- CaCu2SiSe3Te (Ama2): HSE06 (remark: doubtful: it includes the strain energy of another functional's geometry) energy relative to the Cm order with 54% unlike pairs 6.419 meV/atom